Computed values

formula	system	theory	remark	uncorrected energy cost of removing oxygen from the stoichiometric interface, with O2 at 0 K as reference [eV per O removed]
a shorted capacitor of polar (Pca21) ZrO2 (001) between Mo(110) electrodes	8 cation planes thick, bcc Mo strained to fit the film, abrupt single-domain model, polarization counted from cubic fluorite, with 1/2 O removed for each outermost cation at its top interface, polarized away from the top interface	PBEsol on r2SCAN+rVV10 geometries	not checked against measurements; includes any change in the interface's reconstruction	4.24
Pca2_1 Hf0.5Zr0.5O2(001) ferroelectric capacitor with Si-terminated CoSi2(001) electrodes under short-circuit boundary conditions	8 cation planes thick, ordered alloy, fluorite-type CoSi2 strained to fit the film, abrupt single-domain model, polarization counted from cubic fluorite, with 1/2 O removed for each outermost cation at its top interface, polarized away from the top interface	LDA on r2SCAN+rVV10 geometries	not checked against measurements; the electrode is strained by up to 5.1%; includes any change in the interface's reconstruction	4.68